{"compound": "clean (110) surface of RuAl", "system": "O atom (in C5CrO5; bonded to C, and to Ru of the surface; one of 2 alike) of reacted Cr(CO)6 (split into C5CrO5 (on Al and Ru) and CO (on Al and Ru)), 1.00 nm⁻² coverage", "method": "PBEsol ΔSCF on r2SCAN+rVV10 geometries", "remark": "not checked against measurements; other products may be lower", "ΔEB(O 1s) relative to C-bonded O in Cr(CO)₆ gas with the surface's pre-adsorption work function added [eV]": -4.16}
{"compound": "O adatom on the Ru(0001) surface with an initial O areal density of 11.8 nm⁻²", "system": "slab cell with a surface area of 1.02 nm²", "method": "rev-vdW-DF2", "shortest O–Ru bond length between adsorbate and surface [Å]": 2.02}
{"compound": "reaction of WF₆ with N₂H₄ to form W(NH₂NH)F₅ and HF in the gas phase", "method": "transition-state theory with Eckart tunneling on CCSD(T)//ωB97X-D3(BJ)", "remark": "the same calculation in ωB97M-V missed its lab check on rates; its basis overbinds saddles with such heavy atoms, so the barrier is probably too low", "log₁₀ of the rate coefficient in cm³ molecule⁻¹ s⁻¹ at 100 °C in the high-pressure limit": -23.9, "log₁₀ of the rate coefficient in cm³ molecule⁻¹ s⁻¹ at 200 °C in the high-pressure limit": -21.8, "log₁₀ of the rate coefficient in cm³ molecule⁻¹ s⁻¹ at 300 °C in the high-pressure limit": -20.4, "log₁₀ of the rate coefficient in cm³ molecule⁻¹ s⁻¹ at 400 °C in the high-pressure limit": -19.3}
{"compound": "amorphous 1:2:1 indium-gallium-zinc oxide", "system": "O atom (bonded to 2 In, 1 Ga and 1 Zn; 2.81 Å from the defect) at an O vacancy (charge 0; the missing O was bonded to 3 Ga; nearest metals Ga at 1.5 Å, Ga at 1.7 Å, Ga at 2.6 Å, Ga at 3.4 Å and Zn at 3.4 Å)", "method": "r²SCAN", "remark": "such values missed their lab check; a learned potential made the glass; the sign means little, as η is near 1", "NQCC C_Q for ¹⁷O [MHz]": 3.38, "electric-field-gradient (EFG) asymmetry η": 0.97}
{"compound": "Mo(CO)₃(ads) → Mo(CO)₂(ads) + CO(ads) on hexagonal MoSi₂(101̄1) (Si termination)", "method": "RPBE//rev-vdW-DF2", "remark": "this method puts whole depositions too far uphill; the surface itself rearranges", "reaction energy with each species adsorbed separately [eV]": 0.74}
{"compound": "interstitial C at the coincidence interface of RuAl(110) with Ti-terminated TiN(111)", "system": "one solute atom per 1.64 nm², matched at 13:21 surface cells, rotated by 11.3°, TiN strained by 1.7% and -1.2%", "method": "r²SCAN", "remark": "not checked against measurements; an idealized interface, with no sites tried inside the TiN", "segregation energy at the most stable site, relative to an interstitial site in bulk RuAl (negative = favourable) [eV]": -1.73}
{"compound": "monoclinic (P21/c) Hf0.5Zr0.5O2 with Al on 6.25% of the cation sites and compensating vacancies on 1.56% of the O sites", "system": "clamped to the polar phase's (111) plane at +1% biaxial strain, in its own lowest orientation, one quasi-random Hf15Zr15Al2O63 cell", "method": "r²SCAN", "remark": "not checked against measurements; the monoclinic phase is strongly distorted", "energy relative to the polar orthorhombic Pca2_1 film [meV per formula unit]": 28.1}
{"compound": "abstraction reaction GaF₃ + H → GaF₂ + HF in the gas phase", "method": "PBE0-D3(BJ)//ωB97X-D3(BJ)", "reaction enthalpy ΔHr (298 K) [kJ/mol]": -57.0}
{"compound": "amorphous In-Ga-O with In:Ga = 1:2", "system": "O atom (neighbours Ga at 1.81 Å (which has 4 O), Ga at 1.91 Å (4 O), In at 2.14 Å (5 O); 2.56 Å from the defect) at an O vacancy holding one H (charge +1; as H on metal; the missing O was bonded to 1 In and 2 Ga; nearest metals Ga at 1.9 Å, Ga at 2.0 Å, In at 2.3 Å, In at 3.3 Å and Ga at 3.5 Å)", "method": "HSE06 on r2SCAN geometries", "remark": "such values missed their lab check; a learned potential made the glass", "NQCC C_Q for ¹⁷O [MHz]": 6.49, "electric-field-gradient (EFG) asymmetry η": 0.40}
{"compound": "β-Si₃N₄(0001) with 6.0 OH/nm² and 6.0 NH/nm²", "system": "reaction O-H* + Ru(dmbd)(CO)3 → O-Ru(CO)3(dmbd·H)* (Ru(dmbd)(CO)3 = tricarbonyl(2,3-dimethylbutadiene)ruthenium), 1.50 nm² supercell, gas pressure 10 Pa", "method": "transition-state theory on optB88-vdW//r2SCAN+rVV10", "remark": "r2SCAN+rVV10 missed its lab check on sticking probabilities; the saddle may be that of another motion; the slab has a lower form", "Arrhenius activation energy for reaction from the adsorbed state (250 °C) [eV]": 1.18, "lg(k/s⁻¹) for the reaction starting from the adsorbed state, 250 °C": 1.2, "common logarithm of the rate coefficient for the reverse process (per second) at 250 °C": 4.0, "log10 of the site-normalised forward rate (s⁻¹) at 250 °C, reverse step neglected": -6.3}
{"compound": "aqueous conversion of [Mn(C6H4N3)(H2O)5]⁺ (octahedral, sextet, ligand bound by 1 ring N) to [Mn(C6H4N3)(H2O)4]⁺ (trigonal bipyramidal, sextet, ligand bound by 1 ring N)", "system": "balanced by liquid water; ligand, in any protonation state: benzotriazole", "method": "ωB97M-V/SMD//B3LYP-D4 with no outer waters", "remark": "not checked against measurements; a structure keeps a stray imaginary mode", "standard Gibbs free energy change at 25 °C [kJ/mol]": 12.3}
{"compound": "wurtzite-type AlN with La substituting 8.33% of the cations in c-axis-oriented columns", "system": "Al₄₄La₄N₄₈ supercell, zero stress", "method": "GGA-PBEsol", "remark": "the same calculation in r2SCAN+rVV10 missed its lab check", "in-plane optical dielectric constant (perpendicular to c)": 5.11, "ε∞ (E ∥ c)": 5.18}
{"compound": "N_Si in NiSi₂(111) (Si termination, depth 4.6 Å)", "system": "N displaced from the lattice site after relaxation", "method": "RPBE on rescaled rev-vdW-DF2 geometries", "remark": "the same calculation in rev-vdW-DF2 missed its lab check on pure metals", "E_subst for N replacing Si, with μ(N) = E(NH₃, gas) − (3/2)E(H₂, gas) and μ(Si) = E(solid Si) per atom [eV]": 3.29}
{"compound": "Si₃₆O₇₅H₆ model of amorphous SiO₂ with a 1:6 OH-to-Si ratio", "system": "reaction Si-OH + H2 → Si-H + H2O of one molecule with one Si-OH bond, single typical site, bond length 1.62 Å, target Si coordination: 4 O, leaving O coordination: 1 H and 1 Si, angle to the bond at O: 124°", "method": "PBE0-D3(BJ) on r2SCAN+rVV10 geometries", "remark": "the same calculation in r2SCAN+rVV10 missed its lab check on reaction energies; the glass is a bond-switching model", "energy of reaction (referenced to the free gas and pristine glass, with the byproduct desorbed to the gas phase, negative when favorable) [eV]": 1.04}
{"compound": "bare m-ZrO₂(1̄11) surface", "system": "F atom (bonded to 2 Zr of the surface) of reacted NF3 (split into NO (with O from the slab, with no bond to the surface) and 3 × F (on Zr)), 0.75 nm⁻² coverage", "method": "PBEsol ΔSCF on r2SCAN+rVV10 geometries", "remark": "not checked against measurements; other products may be lower", "F 1s binding energy shift relative to F bonded to N in gas-phase NF₃ [eV]": -4.72}
{"compound": "c-[CCH(O)CHCH₂CHCH]* + O* → c-[CCH(O)CHCHCHCH]* + OH* on Ir(211)", "method": "rev-vdW-DF2", "remark": "this method missed its lab check", "activation barrier from reactants adsorbed at infinite separation [eV]": 1.35}